Relaxed structures from a DFT study of Bi on Rh's site at the 1/2⟨110⟩ edge dislocation in Rh (Fm-3m)

They can include metastable forms and reference structures, such as a clean host or a free molecule. Learned potentials proposed many of the starting structures, and made any amorphous part.

The defect in the dipole's cell (BiRh743), relaxed in PBEsol with the first 504 atoms held:
744
Lattice="41.6992 0 0 0.0692 26.1953 2.3156 0 0 9.2623" pbc="T T T"
Rh 36.153 1.019 0.745
Rh 38.925 1.153 0.724
Rh 0.006 1.285 0.7
Rh 11.214 1.309 0.691
Rh 2.791 1.379 0.671
Rh 5.601 1.407 0.656
Rh 8.422 1.389 0.664
Rh 22.491 7.32 0.716
Rh 25.157 7.276 0.715
Rh 27.825 7.275 0.715
Rh 30.493 7.317 0.715
Rh 19.832 7.403 0.717
Rh 33.156 7.396 0.716
Rh 17.188 7.516 0.725
Rh 35.806 7.503 0.72
Rh 38.43 7.634 0.739
Rh 33.389 0.894 0.767
Rh 14.578 7.658 0.751
Rh 12.017 7.824 0.811
Rh 41.007 7.792 0.788
Rh 1.848 7.905 0.868
Rh 4.384 7.889 0.949
Rh 9.481 7.899 0.9
Rh 6.939 7.875 0.963
Rh 7.033 3.547 1.344
Rh 12.718 3.399 1.441
Rh 1.308 3.503 1.411
Rh 9.903 3.521 1.391
Rh 4.162 3.551 1.354
Rh 29.216 2.93 1.529
Rh 31.953 3.004 1.519
Rh 34.696 3.109 1.502
Rh 37.447 3.234 1.481
Rh 15.493 3.253 1.474
Rh 40.213 3.371 1.452
Rh 21.224 9.548 1.485
Rh 23.859 9.484 1.477
Rh 26.498 9.463 1.474
Rh 29.138 9.481 1.477
Rh 31.776 9.541 1.483
Rh 18.597 9.649 1.496
Rh 34.407 9.638 1.492
Rh 15.987 9.783 1.515
Rh 37.022 9.764 1.509
Rh 13.395 9.936 1.548
Rh 39.62 9.91 1.537
Rh 34.248 16.243 1.51
Rh 36.844 16.389 1.54
Rh 0.509 10.043 1.577
Rh 3.093 10.103 1.615
Rh 5.663 10.103 1.632
Rh 8.229 10.099 1.623
Rh 10.809 10.058 1.59
Rh 39.457 16.518 1.558
Rh 0.388 16.619 1.567
Rh 10.941 16.633 1.568
Rh 3.026 16.684 1.574
Rh 5.665 16.708 1.577
Rh 8.304 16.691 1.575
Rh 5.607 5.671 1.94
Rh 2.731 5.662 2.002
Rh 8.459 5.662 1.965
Rh 11.401 5.601 2.108
Rh 16.992 5.339 2.244
Rh 35.967 5.327 2.25
Rh 14.24 5.472 2.208
Rh 38.702 5.452 2.223
Rh 41.498 5.583 2.156
Rh 30.432 11.698 2.241
Rh 7.062 25.436 2.25
Rh 22.426 5.138 2.272
Rh 25.132 5.09 2.277
Rh 27.836 5.09 2.277
Rh 30.541 5.136 2.273
Rh 19.714 5.225 2.262
Rh 33.25 5.219 2.264
Rh 33.052 11.78 2.257
Rh 35.662 11.901 2.276
Rh 38.263 12.043 2.299
Rh 14.754 12.065 2.305
Rh 12.157 12.201 2.336
Rh 40.862 12.181 2.328
Rh 32.866 18.359 2.256
Rh 35.438 18.519 2.309
Rh 38.056 18.652 2.33
Rh 1.667 18.846 2.336
Rh 40.704 18.763 2.335
Rh 4.334 18.893 2.336
Rh 7.002 18.897 2.336
Rh 9.669 18.858 2.336
Rh 34.92 25 2.33
Rh 37.693 25.135 2.309
Rh 12.598 25.284 2.283
Rh 40.458 25.262 2.287
Rh 1.52 25.368 2.266
Rh 4.286 25.429 2.251
Rh 9.834 25.385 2.261
Rh 1.765 12.274 2.36
Rh 4.365 12.309 2.383
Rh 6.959 12.308 2.386
Rh 9.555 12.281 2.368
Rh 32.139 24.871 2.355
Rh 37.538 1.086 3.05
Rh 12.607 1.247 3.021
Rh 40.314 1.221 3.028
Rh 1.398 1.339 3
Rh 4.191 1.401 2.976
Rh 7.014 1.404 2.972
Rh 9.82 1.358 2.991
Rh 23.824 7.293 3.031
Rh 26.491 7.27 3.03
Rh 29.16 7.291 3.031
Rh 21.16 7.357 3.032
Rh 31.826 7.352 3.031
Rh 34.484 7.447 3.033
Rh 18.507 7.456 3.035
Rh 15.878 7.583 3.05
Rh 37.122 7.566 3.042
Rh 31.704 13.924 3.019
Rh 34.305 14.039 3.05
Rh 32.009 0.839 3.093
Rh 34.77 0.955 3.071
Rh 13.291 7.742 3.093
Rh 39.725 7.71 3.074
Rh 0.58 7.864 3.14
Rh 36.904 14.182 3.078
Rh 39.507 14.319 3.099
Rh 0.423 14.427 3.116
Rh 10.9 14.44 3.12
Rh 3.044 14.491 3.131
Rh 5.663 14.512 3.139
Rh 8.281 14.496 3.134
Rh 36.52 20.767 3.131
Rh 39.245 20.887 3.111
Rh 0.26 20.987 3.099
Rh 11.084 21.003 3.098
Rh 2.967 21.057 3.092
Rh 5.671 21.086 3.089
Rh 8.376 21.067 3.091
Rh 3.115 7.908 3.229
Rh 10.748 7.88 3.169
Rh 33.753 20.635 3.176
Rh 5.66 7.875 3.282
Rh 8.213 7.888 3.255
Rh 2.727 3.541 3.696
Rh 5.598 3.55 3.658
Rh 8.47 3.543 3.677
Rh 11.318 3.47 3.736
Rh 30.584 2.962 3.841
Rh 33.324 3.054 3.827
Rh 36.07 3.17 3.808
Rh 14.108 3.325 3.774
Rh 38.828 3.302 3.783
Rh 41.604 3.441 3.75
Rh 22.541 9.511 3.796
Rh 25.179 9.468 3.791
Rh 27.818 9.467 3.79
Rh 30.457 9.506 3.795
Rh 19.909 9.594 3.805
Rh 33.093 9.586 3.803
Rh 17.29 9.713 3.82
Rh 35.717 9.698 3.815
Rh 38.323 9.835 3.837
Rh 14.689 9.859 3.846
Rh 32.954 16.171 3.806
Rh 35.545 16.317 3.842
Rh 1.567 23.199 3.843
Rh 9.782 23.215 3.841
Rh 4.304 23.256 3.836
Rh 7.043 23.263 3.835
Rh 12.102 10.006 3.884
Rh 40.914 9.983 3.872
Rh 1.802 10.084 3.913
Rh 4.38 10.106 3.942
Rh 6.945 10.101 3.946
Rh 9.517 10.087 3.924
Rh 38.149 16.457 3.866
Rh 12.256 16.589 3.879
Rh 40.77 16.573 3.879
Rh 1.706 16.656 3.886
Rh 4.346 16.701 3.892
Rh 6.985 16.704 3.892
Rh 9.623 16.667 3.887
Rh 35.018 22.852 3.903
Rh 37.778 22.985 3.877
Rh 40.526 23.104 3.858
Rh 9.921 5.642 4.338
Rh 4.181 5.672 4.271
Rh 7.027 5.668 4.258
Rh 1.252 5.631 4.398
Rh 15.623 5.404 4.545
Rh 12.839 5.542 4.488
Rh 40.089 5.519 4.515
Rh 23.779 5.109 4.591
Rh 26.484 5.084 4.593
Rh 29.188 5.107 4.591
Rh 21.071 5.178 4.583
Rh 31.895 5.173 4.585
Rh 18.355 5.279 4.57
Rh 34.607 5.27 4.573
Rh 37.33 5.388 4.554
Rh 29.122 11.675 4.55
Rh 31.743 11.733 4.564
Rh 34.359 11.836 4.581
Rh 36.964 11.971 4.602
Rh 13.456 12.138 4.636
Rh 39.562 12.115 4.629
Rh 34.145 18.441 4.602
Rh 36.742 18.589 4.638
Rh 39.378 18.711 4.65
Rh 36.308 25.068 4.635
Rh 39.076 25.2 4.614
Rh 0.14 25.319 4.592
Rh 11.216 25.34 4.587
Rh 2.901 25.405 4.573
Rh 5.673 25.44 4.565
Rh 8.449 25.417 4.569
Rh 0.464 12.235 4.659
Rh 10.856 12.248 4.668
Rh 3.066 12.298 4.689
Rh 5.662 12.311 4.703
Rh 8.256 12.3 4.695
Rh 0.334 18.808 4.651
Rh 11.001 18.823 4.651
Rh 3 18.874 4.652
Rh 5.669 18.9 4.652
Rh 8.336 18.883 4.652
Rh 33.53 24.933 4.658
Rh 0.006 1.285 5.331
Rh 11.214 1.309 5.322
Rh 2.791 1.379 5.302
Rh 5.601 1.407 5.287
Rh 8.422 1.389 5.295
Rh 22.491 7.32 5.347
Rh 25.157 7.276 5.346
Rh 27.825 7.275 5.346
Rh 30.493 7.317 5.347
Rh 19.832 7.403 5.348
Rh 33.156 7.396 5.347
Rh 33.389 0.894 5.398
Rh 36.153 1.019 5.376
Rh 38.925 1.153 5.355
Rh 17.188 7.516 5.356
Rh 35.806 7.503 5.351
Rh 38.43 7.634 5.37
Rh 14.578 7.658 5.382
Rh 12.017 7.824 5.443
Rh 41.007 7.792 5.419
Rh 33.005 13.975 5.351
Rh 35.604 14.11 5.38
Rh 38.204 14.253 5.405
Rh 12.208 14.394 5.427
Rh 40.813 14.378 5.423
Rh 1.733 14.465 5.44
Rh 9.59 14.474 5.443
Rh 37.885 20.829 5.435
Rh 40.603 20.94 5.42
Rh 1.614 21.026 5.41
Rh 9.729 21.04 5.409
Rh 4.32 21.077 5.406
Rh 7.023 21.083 5.405
Rh 1.848 7.905 5.5
Rh 9.481 7.899 5.531
Rh 4.354 14.506 5.452
Rh 6.972 14.509 5.454
Rh 35.145 20.702 5.464
Rh 4.384 7.889 5.58
Rh 6.939 7.875 5.594
Rh 1.308 3.503 6.042
Rh 7.033 3.547 5.975
Rh 9.903 3.521 6.022
Rh 4.162 3.551 5.985
Rh 34.696 3.109 6.133
Rh 37.447 3.234 6.112
Rh 15.493 3.252 6.105
Rh 12.718 3.399 6.072
Rh 40.213 3.371 6.083
Rh 21.224 9.548 6.116
Rh 23.859 9.484 6.108
Rh 26.498 9.463 6.105
Rh 29.138 9.481 6.108
Rh 31.776 9.541 6.114
Rh 18.597 9.649 6.127
Rh 34.407 9.638 6.123
Rh 15.987 9.783 6.147
Rh 37.022 9.764 6.14
Rh 34.248 16.243 6.141
Rh 5.673 23.266 6.15
Rh 29.216 2.93 6.161
Rh 31.953 3.004 6.15
Rh 13.395 9.936 6.179
Rh 39.62 9.91 6.169
Rh 0.509 10.043 6.208
Rh 3.093 10.103 6.246
Rh 10.809 10.058 6.221
Rh 36.844 16.389 6.171
Rh 39.457 16.518 6.189
Rh 0.388 16.619 6.198
Rh 10.941 16.633 6.199
Rh 3.026 16.684 6.205
Rh 5.665 16.708 6.208
Rh 8.304 16.691 6.206
Rh 33.633 22.782 6.235
Rh 36.4 22.92 6.205
Rh 39.153 23.047 6.183
Rh 0.198 23.155 6.166
Rh 2.935 23.233 6.154
Rh 8.413 23.245 6.153
Rh 11.152 23.174 6.163
Rh 5.663 10.103 6.263
Rh 8.229 10.099 6.254
Rh 2.731 5.662 6.633
Rh 5.607 5.671 6.571
Rh 8.459 5.662 6.597
Rh 11.401 5.601 6.739
Rh 14.24 5.472 6.839
Rh 41.498 5.583 6.787
Rh 22.426 5.138 6.903
Rh 25.132 5.09 6.908
Rh 27.836 5.09 6.908
Rh 30.541 5.136 6.904
Rh 19.714 5.225 6.893
Rh 33.25 5.219 6.895
Rh 16.992 5.339 6.875
Rh 35.967 5.327 6.881
Rh 38.702 5.452 6.854
Rh 30.432 11.698 6.872
Rh 33.052 11.78 6.888
Rh 35.662 11.901 6.907
Rh 38.263 12.043 6.93
Rh 14.754 12.065 6.936
Rh 32.866 18.359 6.887
Rh 35.438 18.519 6.94
Rh 37.693 25.135 6.94
Rh 12.598 25.284 6.914
Rh 40.458 25.262 6.919
Rh 1.52 25.368 6.897
Rh 4.286 25.429 6.883
Rh 7.062 25.436 6.881
Rh 9.834 25.385 6.892
Rh 12.157 12.201 6.967
Rh 40.862 12.181 6.959
Rh 1.765 12.274 6.991
Rh 4.365 12.309 7.014
Rh 6.959 12.308 7.017
Rh 9.555 12.281 6.999
Rh 38.056 18.652 6.961
Rh 1.667 18.846 6.967
Rh 40.704 18.763 6.967
Rh 4.334 18.893 6.967
Rh 7.002 18.897 6.967
Rh 9.669 18.858 6.967
Rh 32.139 24.871 6.986
Rh 34.92 25 6.961
Rh 1.398 1.339 7.631
Rh 4.191 1.401 7.607
Rh 7.014 1.404 7.603
Rh 9.82 1.358 7.622
Rh 31.704 13.924 7.65
Rh 32.009 0.839 7.724
Rh 34.77 0.955 7.702
Rh 37.538 1.086 7.681
Rh 12.607 1.247 7.652
Rh 40.314 1.221 7.659
Rh 23.824 7.293 7.662
Rh 26.491 7.27 7.661
Rh 29.16 7.291 7.662
Rh 21.16 7.357 7.663
Rh 31.826 7.352 7.662
Rh 34.484 7.447 7.663
Rh 18.507 7.456 7.666
Rh 15.878 7.583 7.681
Rh 37.122 7.566 7.673
Rh 13.291 7.742 7.723
Rh 39.725 7.71 7.705
Rh 34.305 14.039 7.682
Rh 36.904 14.182 7.709
Rh 39.507 14.319 7.73
Rh 0.423 14.427 7.747
Rh 39.245 20.887 7.742
Rh 0.26 20.987 7.73
Rh 11.084 21.003 7.729
Rh 2.967 21.057 7.723
Rh 5.671 21.086 7.721
Rh 8.376 21.067 7.722
Rh 0.58 7.864 7.771
Rh 10.748 7.88 7.8
Rh 10.9 14.44 7.751
Rh 3.044 14.491 7.762
Rh 5.663 14.512 7.77
Rh 8.281 14.496 7.765
Rh 33.753 20.635 7.808
Rh 36.52 20.767 7.763
Rh 3.115 7.909 7.86
Rh 5.66 7.875 7.913
Rh 8.213 7.888 7.885
Rh 2.727 3.541 8.327
Rh 5.598 3.55 8.288
Rh 8.47 3.543 8.308
Rh 36.07 3.17 8.439
Rh 14.108 3.325 8.405
Rh 38.828 3.302 8.414
Rh 41.604 3.441 8.381
Rh 11.318 3.469 8.366
Rh 22.541 9.511 8.427
Rh 25.179 9.468 8.421
Rh 27.818 9.467 8.421
Rh 30.457 9.506 8.426
Rh 19.909 9.594 8.436
Rh 33.093 9.586 8.434
Rh 35.717 9.698 8.446
Rh 32.954 16.171 8.437
Rh 30.584 2.962 8.472
Rh 33.324 3.054 8.457
Rh 17.29 9.713 8.451
Rh 38.323 9.835 8.468
Rh 14.689 9.859 8.477
Rh 12.102 10.006 8.515
Rh 40.914 9.983 8.503
Rh 1.802 10.084 8.544
Rh 35.545 16.317 8.473
Rh 38.149 16.457 8.497
Rh 12.256 16.589 8.51
Rh 40.77 16.573 8.51
Rh 1.706 16.656 8.517
Rh 4.346 16.701 8.523
Rh 6.985 16.704 8.523
Rh 9.623 16.667 8.518
Rh 35.018 22.852 8.534
Rh 37.778 22.985 8.508
Rh 40.526 23.104 8.489
Rh 1.567 23.199 8.474
Rh 9.782 23.215 8.472
Rh 4.304 23.256 8.467
Rh 7.043 23.263 8.466
Rh 4.38 10.106 8.573
Rh 6.945 10.101 8.577
Rh 9.517 10.087 8.555
Rh 4.181 5.672 8.902
Rh 7.027 5.668 8.889
Rh 1.251 5.631 9.029
Rh 9.921 5.642 8.969
Rh 12.839 5.542 9.119
Rh 40.089 5.519 9.145
Rh 23.779 5.109 9.221
Rh 26.484 5.084 9.224
Rh 29.188 5.107 9.222
Rh 21.071 5.178 9.214
Rh 31.895 5.173 9.216
Rh 18.355 5.279 9.201
Rh 34.607 5.27 9.204
Rh 15.623 5.404 9.176
Rh 37.33 5.388 9.185
Rh 29.122 11.675 9.181
Rh 31.743 11.733 9.195
Rh 34.359 11.836 9.212
Rh 36.964 11.971 9.233
Rh 34.145 18.441 9.233
Rh 39.076 25.2 9.245
Rh 0.14 25.319 9.223
Rh 11.216 25.34 9.218
Rh 2.901 25.405 9.204
Rh 5.673 25.44 9.196
Rh 8.449 25.417 9.2
Rh 13.456 12.138 9.266
Rh 39.562 12.115 9.259
Rh 0.464 12.235 9.29
Rh 10.856 12.248 9.299
Rh 3.066 12.298 9.32
Rh 5.662 12.311 9.334
Rh 8.256 12.3 9.326
Rh 36.742 18.589 9.269
Rh 39.378 18.711 9.28
Rh 0.334 18.808 9.282
Rh 11.001 18.823 9.282
Rh 3 18.874 9.282
Rh 5.669 18.9 9.283
Rh 8.336 18.883 9.282
Rh 33.53 24.933 9.288
Rh 36.308 25.068 9.266
Rh 33.005 13.975 9.982
Rh 35.604 14.11 10.011
Rh 38.204 14.253 10.035
Rh 1.614 21.026 10.041
Rh 9.729 21.04 10.04
Rh 4.32 21.078 10.036
Rh 7.023 21.083 10.036
Rh 12.208 14.394 10.057
Rh 40.813 14.378 10.054
Rh 1.733 14.465 10.071
Rh 4.354 14.506 10.083
Rh 6.972 14.509 10.085
Rh 9.59 14.474 10.074
Rh 35.145 20.702 10.095
Rh 37.885 20.829 10.066
Rh 40.603 20.94 10.051
Rh 36.4 22.92 10.836
Rh 39.153 23.047 10.813
Rh 0.198 23.155 10.796
Rh 2.935 23.233 10.785
Rh 8.413 23.245 10.784
Rh 11.152 23.174 10.794
Rh 5.673 23.266 10.781
Rh 33.633 22.782 10.866
Rh 16.777 1.038 0.738
Rh 13.997 1.179 0.718
Rh 25.089 0.74 0.794
Rh 27.869 0.745 0.799
Rh 22.317 0.789 0.778
Rh 30.634 0.797 0.788
Rh 19.549 0.905 0.757
Rh 23.947 16.047 1.435
Rh 26.513 16.06 1.423
Rh 29.081 16.06 1.436
Rh 23.74 2.93 1.526
Rh 26.48 2.907 1.53
Rh 21.001 3.006 1.514
Rh 18.252 3.122 1.497
Rh 21.355 16.106 1.472
Rh 31.662 16.114 1.47
Rh 18.768 16.243 1.508
Rh 16.177 16.404 1.54
Rh 13.567 16.534 1.557
Rh 25.244 18.285 2.097
Rh 27.797 18.273 2.108
Rh 22.575 11.7 2.243
Rh 25.195 11.659 2.23
Rh 27.813 11.659 2.23
Rh 22.707 18.233 2.151
Rh 30.331 18.258 2.178
Rh 19.957 11.785 2.26
Rh 17.349 11.913 2.279
Rh 20.152 18.348 2.257
Rh 17.584 18.534 2.31
Rh 14.968 18.667 2.328
Rh 12.326 18.779 2.334
Rh 20.932 24.878 2.343
Rh 18.136 25.019 2.321
Rh 15.36 25.159 2.303
Rh 23.733 24.782 2.378
Rh 26.562 24.774 2.392
Rh 29.368 24.794 2.385
Rh 15.387 1.11 3.045
Rh 21.31 13.926 3.021
Rh 23.913 13.863 2.993
Rh 26.508 13.853 2.982
Rh 29.103 13.865 2.992
Rh 26.483 0.74 3.117
Rh 20.936 0.842 3.084
Rh 23.699 0.758 3.104
Rh 29.255 0.767 3.113
Rh 18.164 0.969 3.064
Rh 18.709 14.042 3.052
Rh 16.114 14.199 3.08
Rh 13.513 14.337 3.101
Rh 19.173 20.634 3.137
Rh 16.473 20.785 3.122
Rh 13.785 20.906 3.106
Rh 30.884 20.532 3.3
Bi 22.217 20.569 3.342
Rh 25.249 20.496 3.427
Rh 28.017 20.498 3.412
Rh 25.227 16.058 3.738
Rh 27.794 16.057 3.741
Rh 25.109 2.912 3.845
Rh 27.849 2.914 3.847
Rh 22.37 2.962 3.837
Rh 19.627 3.06 3.821
Rh 16.874 3.185 3.802
Rh 22.653 16.076 3.768
Rh 30.37 16.076 3.767
Rh 20.061 16.157 3.807
Rh 17.476 16.331 3.843
Rh 14.875 16.472 3.866
Rh 32.246 22.716 3.938
Rh 20.75 22.768 3.941
Rh 18.008 22.872 3.894
Rh 15.26 23.01 3.873
Rh 12.517 23.126 3.855
Rh 26.596 22.637 4.022
Rh 29.433 22.638 3.995
Rh 23.793 22.681 4.03
Rh 26.524 18.282 4.41
Rh 26.504 11.655 4.545
Rh 23.982 18.263 4.454
Rh 29.065 18.254 4.454
Rh 31.597 18.293 4.535
Rh 21.266 11.736 4.566
Rh 23.885 11.674 4.551
Rh 18.652 11.845 4.585
Rh 16.051 11.988 4.607
Rh 21.412 18.236 4.567
Rh 18.88 18.455 4.603
Rh 16.282 18.603 4.637
Rh 13.65 18.727 4.647
Rh 16.742 25.093 4.63
Rh 13.977 25.226 4.609
Rh 22.333 24.815 4.674
Rh 25.182 24.798 4.72
Rh 27.976 24.782 4.71
Rh 30.758 24.827 4.687
Rh 19.512 24.963 4.657
Rh 13.997 1.179 5.349
Rh 22.613 13.887 5.321
Rh 25.211 13.857 5.3
Rh 27.804 13.856 5.3
Rh 30.404 13.887 5.32
Rh 25.087 0.737 5.428
Rh 27.871 0.746 5.433
Rh 22.317 0.787 5.412
Rh 30.635 0.797 5.42
Rh 19.552 0.9 5.389
Rh 16.776 1.039 5.371
Rh 20.009 13.974 5.354
Rh 17.413 14.125 5.383
Rh 14.816 14.271 5.407
Rh 15.137 20.848 5.43
Rh 12.432 20.958 5.417
Rh 32.347 20.574 5.537
Rh 17.861 20.719 5.453
Rh 20.622 20.562 5.575
Rh 26.581 20.495 5.748
Rh 29.431 20.503 5.687
Rh 23.79 20.494 5.782
Rh 21.001 3.007 6.144
Rh 18.254 3.12 6.127
Rh 21.359 16.097 6.115
Rh 23.941 16.066 6.068
Rh 26.509 16.058 6.054
Rh 29.08 16.06 6.067
Rh 31.662 16.114 6.102
Rh 18.773 16.25 6.143
Rh 23.739 2.93 6.156
Rh 26.477 2.905 6.161
Rh 16.178 16.404 6.171
Rh 13.568 16.534 6.189
Rh 19.399 22.799 6.228
Rh 16.638 22.943 6.198
Rh 13.889 23.07 6.179
Rh 22.24 22.63 6.265
Rh 25.172 22.638 6.344
Rh 28.007 22.627 6.33
Rh 30.846 22.66 6.277
Rh 25.242 18.285 6.734
Rh 27.794 18.272 6.738
Rh 22.697 18.268 6.808
Rh 30.329 18.258 6.809
Rh 22.575 11.7 6.875
Rh 25.194 11.661 6.862
Rh 27.813 11.659 6.862
Rh 19.957 11.785 6.892
Rh 17.35 11.915 6.91
Rh 20.158 18.357 6.894
Rh 17.586 18.532 6.94
Rh 15.36 25.159 6.935
Rh 14.97 18.668 6.959
Rh 12.327 18.779 6.965
Rh 23.732 24.775 7
Rh 26.572 24.777 7.035
Rh 29.368 24.794 7.016
Rh 20.933 24.868 6.967
Rh 18.133 25.02 6.959
Rh 23.913 13.868 7.622
Rh 26.508 13.853 7.613
Rh 29.103 13.865 7.623
Rh 26.479 0.734 7.746
Rh 20.933 0.843 7.715
Rh 23.702 0.757 7.736
Rh 29.253 0.765 7.743
Rh 18.166 0.967 7.694
Rh 15.389 1.108 7.676
Rh 21.31 13.928 7.652
Rh 18.71 14.049 7.684
Rh 16.115 14.198 7.71
Rh 13.513 14.338 7.732
Rh 13.787 20.906 7.738
Rh 19.211 20.643 7.779
Rh 16.49 20.785 7.753
Rh 30.89 20.531 7.929
Rh 22.219 20.531 7.978
Rh 28 20.495 8.044
Rh 25.203 20.501 8.063
Rh 16.875 3.185 8.432
Rh 22.655 16.077 8.404
Rh 25.23 16.059 8.373
Rh 27.795 16.057 8.372
Rh 30.37 16.077 8.398
Rh 20.066 16.175 8.443
Rh 25.108 2.91 8.475
Rh 27.848 2.913 8.477
Rh 22.37 2.963 8.468
Rh 19.628 3.06 8.452
Rh 17.477 16.331 8.474
Rh 14.876 16.473 8.497
Rh 20.804 22.705 8.538
Rh 18.017 22.875 8.53
Rh 15.262 23.009 8.504
Rh 12.519 23.125 8.485
Rh 23.698 22.617 8.617
Rh 29.429 22.632 8.623
Rh 32.245 22.716 8.569
Rh 26.589 22.635 8.659
Rh 26.521 18.283 9.04
Rh 23.97 18.266 9.071
Rh 29.064 18.255 9.084
Rh 21.265 11.736 9.198
Rh 23.886 11.674 9.182
Rh 26.504 11.655 9.175
Rh 18.651 11.846 9.215
Rh 16.051 11.988 9.238
Rh 21.431 18.292 9.159
Rh 31.596 18.293 9.166
Rh 18.881 18.454 9.238
Rh 13.978 25.225 9.24
Rh 16.283 18.604 9.268
Rh 13.651 18.727 9.278
Rh 22.33 24.826 9.29
Rh 25.14 24.769 9.333
Rh 27.972 24.778 9.342
Rh 30.756 24.825 9.318
Rh 19.537 24.941 9.276
Rh 16.746 25.09 9.261
Rh 25.211 13.857 9.931
Rh 27.804 13.857 9.931
Rh 22.611 13.886 9.951
Rh 30.403 13.887 9.951
Rh 20.009 13.974 9.984
Rh 17.412 14.125 10.014
Rh 14.815 14.27 10.037
Rh 12.43 20.958 10.048
Rh 20.574 20.556 10.09
Rh 17.855 20.72 10.076
Rh 15.137 20.848 10.057
Rh 32.344 20.574 10.17
Rh 23.778 20.508 10.306
Rh 29.433 20.504 10.314
Rh 26.59 20.498 10.369
Rh 22.223 22.686 10.842
Rh 16.635 22.942 10.83
Rh 13.888 23.07 10.809
Rh 30.845 22.661 10.909
Rh 19.416 22.795 10.856
Rh 25.152 22.631 10.963
Rh 28.012 22.626 10.964
